Q: What does LDA give for the (11$\bar{2}$0) ordered In$_{0.5}$Al$_{0.5}$As surface (P3m1) (t$_{film}$ = 16.6 Å)?
A: The electron affinity is 4.18 eV.